crystal; case; method; remark; migration barrier of the pair of substitutional F and a vacancy on Ir sites (along [-101]) [eV]; migration barrier of the pair of substitutional F and a vacancy on Ir sites (along [1-21]) [eV]
F diffusion along the coincidence interface of Ir(111) with Ti-terminated TiN(111); matched at 16:13 surface cells, rotated by 13.9°, TiN strained by 0.8% and 0.8%; DFT (r2SCAN); "this method missed its lab check; an idealized interface; metastable, as the host can rebuild around the defect"; 2.79; 2.79